1. ordered W0.5Mo0.5S1.75Se0.25 (P3m1): GFN1-xTB (tight binding) elastic constant C13 12.93 GPa, elastic constant C33 82.64 GPa, elastic constant C44 9.06 GPa, Poisson's ratio (Hill average) 0.277
2. MgCd3S2Se2 (P3m1): DFT-PBEsol elastic constant C13 40.76 GPa, elastic constant C33 85.26 GPa, elastic constant C44 13.64 GPa, Poisson's ratio (Hill average) 0.370, longitudinal speed of sound in a polycrystal 4.048 km/s, transverse speed of sound in a polycrystal 1.838 km/s
3. HfPtS4 (P3m1): rev-vdW-DF2 elastic constant C13 14.23 GPa, elastic constant C33 34.42 GPa, elastic constant C44 9.34 GPa, Poisson's ratio (Hill average) 0.250
4. Cu2HgCl4 (I-42m): GFN1-xTB (tight binding) (remark: doubtful: it relaxed to a cell whose proportions differ from the given one's by over 8%) elastic constant C13 14.57 GPa, elastic constant C33 27.55 GPa, elastic constant C44 8.42 GPa, Poisson's ratio (Hill average) 0.324
5. KTlI2 (P-3m1): DFT-PBE elastic constant C13 9.41 GPa, elastic constant C33 21.13 GPa, elastic constant C44 8.30 GPa
6. ordered Cd0.5Zn0.5SnO3 (R3): DFT-PBEsol elastic constant C13 92.10 GPa, elastic constant C33 179.5 GPa, elastic constant C44 27.53 GPa, Poisson's ratio (Hill average) 0.362, longitudinal speed of sound in a polycrystal 5.470 km/s, transverse speed of sound in a polycrystal 2.541 km/s
7. YSc2In2N5 (R-3m): DFT-PBEsol elastic constant C13 99.49 GPa, elastic constant C33 347.8 GPa, elastic constant C44 86.15 GPa, Poisson's ratio (Hill average) 0.264, longitudinal speed of sound in a polycrystal 7.160 km/s, transverse speed of sound in a polycrystal 4.057 km/s
8. MgSiO3 (R3c): DFT-r2SCAN elastic constant C13 118.3 GPa, elastic constant C33 409.5 GPa, elastic constant C44 145.2 GPa, Poisson's ratio (Hill average) 0.236, longitudinal speed of sound in a polycrystal 10.64 km/s, transverse speed of sound in a polycrystal 6.251 km/s [lab value: MgSiO3 (enstatite, Pbca): Poisson's ratio = 0.22; MgSiO3 (perovskite, Pnma): longitudinal speed of sound = 10.93 km/s (isotropic aggregate value), transverse speed of sound = 6.53 km/s (298 K)]
9. ReSSe (R3m), keeping the WSSe lattice: PBE+D3(BJ) elastic constant C13 31.32 GPa, elastic constant C33 56.21 GPa, elastic constant C44 19.44 GPa, Poisson's ratio (Hill average) 0.259
10. WRh (P-6m2): DFT-PBEsol elastic constant C13 195.5 GPa, elastic constant C44 144.1 GPa, Poisson's ratio (Hill average) 0.331, longitudinal speed of sound in a polycrystal 5.356 km/s, transverse speed of sound in a polycrystal 2.689 km/s, elastic Debye temperature 368.0 K
11. GaScO3 (R-3c): DFT-r2SCAN elastic constant C13 92.49 GPa, elastic constant C33 187.9 GPa, elastic constant C44 70.57 GPa, Poisson's ratio (Hill average) 0.296, longitudinal speed of sound in a polycrystal 7.477 km/s, transverse speed of sound in a polycrystal 4.027 km/s
12. PbSi5N8 (I-4): GFN1-xTB (tight binding) elastic constant C13 134.2 GPa, elastic constant C33 260.9 GPa, elastic constant C44 97.00 GPa, Poisson's ratio (Hill average) 0.300, longitudinal speed of sound in a polycrystal 7.752 km/s, transverse speed of sound in a polycrystal 4.141 km/s
13. B2NP (P-6m2): rev-vdW-DF2 elastic constant C13 3.10 GPa, elastic constant C33 34.58 GPa, elastic constant C44 10.61 GPa
14. ZrSn2N4 (R3m): DFT-PBEsol elastic constant C13 118.3 GPa, elastic constant C33 308.2 GPa, elastic constant C44 73.03 GPa, Poisson's ratio (Hill average) 0.307, longitudinal speed of sound in a polycrystal 6.579 km/s, transverse speed of sound in a polycrystal 3.472 km/s
15. YInP2 (P4/mmm): rVV10 elastic constant C13 39.73 GPa, elastic constant C33 132.9 GPa, elastic constant C44 24.38 GPa, Poisson's ratio (Hill average) 0.282, longitudinal speed of sound in a polycrystal 5.098 km/s, transverse speed of sound in a polycrystal 2.809 km/s
16. CdHgZnS3 (P3m1): DFT-PBEsol elastic constant C13 47.76 GPa, elastic constant C33 115.8 GPa, elastic constant C44 17.60 GPa, Poisson's ratio (Hill average) 0.360, longitudinal speed of sound in a polycrystal 4.009 km/s, transverse speed of sound in a polycrystal 1.874 km/s
17. ScLaAl2O6 (P-3m1): DFT-PBE elastic constant C13 144.4 GPa, elastic constant C33 265.1 GPa, elastic constant C44 115.7 GPa, Poisson's ratio (Hill average) 0.320, longitudinal speed of sound in a polycrystal 7.468 km/s, transverse speed of sound in a polycrystal 3.847 km/s
18. KTlCl2 (P-3m1): RPBE elastic constant C13 9.61 GPa, elastic constant C33 31.64 GPa, elastic constant C44 6.82 GPa, Poisson's ratio (Hill average) 0.310, longitudinal speed of sound in a polycrystal 2.606 km/s, transverse speed of sound in a polycrystal 1.368 km/s
19. LuGaAl2O6 (R3): DFT-PBE elastic constant C13 94.04 GPa, elastic constant C33 276.7 GPa, elastic constant C44 76.43 GPa, Poisson's ratio (Hill average) 0.296, longitudinal speed of sound in a polycrystal 6.763 km/s, transverse speed of sound in a polycrystal 3.638 km/s
20. WN (P-6m2), on the lattice of TaN: DFT-PBEsol elastic constant C13 217.0 GPa, elastic constant C33 650.7 GPa, elastic constant C44 84.88 GPa, Poisson's ratio (Hill average) 0.309, longitudinal speed of sound in a polycrystal 5.715 km/s, transverse speed of sound in a polycrystal 3.006 km/s
21. HfGeO4 (P-42_1m): DFT-r2SCAN elastic constant C13 158.8 GPa, elastic constant C33 503.9 GPa, elastic constant C44 123.3 GPa, Poisson's ratio (Hill average) 0.274, longitudinal speed of sound in a polycrystal 7.027 km/s, transverse speed of sound in a polycrystal 3.920 km/s
22. PbGe2Te3 (P-3m1): DFT-PBEsol elastic constant C13 37.02 GPa, elastic constant C33 85.12 GPa, elastic constant C44 58.39 GPa, Poisson's ratio (Hill average) 0.204, longitudinal speed of sound in a polycrystal 3.785 km/s, transverse speed of sound in a polycrystal 2.307 km/s
23. Cd2BeS2Se (P3m1): DFT-PBEsol elastic constant C13 46.54 GPa, elastic constant C33 135.5 GPa, elastic constant C44 15.43 GPa
24. ordered W0.5Mo0.5N (P-3m1): DFT-PBEsol elastic constant C13 243.0 GPa, elastic constant C33 835.7 GPa, elastic constant C44 301.9 GPa, Poisson's ratio (Hill average) 0.239, longitudinal speed of sound in a polycrystal 7.523 km/s, transverse speed of sound in a polycrystal 4.407 km/s